Simulation summary

NiZnTe2 (space group R3m, No. 160) by DFT (LDA) -> E_form -0.14 eV atom⁻¹
MgMnF4 (space group Cmmm) by DFT-PBE -> E_form -2.95 eV atom⁻¹